Calculated properties

With PET-OMat-S (machine-learned potential), we obtain for Mn6Fe5Ge (Cmmm) a shear modulus (Hill average) of 73.25 GPa, a Young's modulus (Hill average) of 191.4 GPa, a highest zone-centre vibration of the computed cell of 312.9 cm⁻¹, a Poisson's ratio (Hill average) of 0.307, a longitudinal speed of sound in a polycrystal of 5.658 km/s and a transverse speed of sound in a polycrystal of 2.988 km/s.

Calculations on KAgCO3 (Pcca) with r2SCAN-L (remark: doubtful: it includes the strain energy of another functional's geometry) yield an energy of formation of -1.39 eV per atom.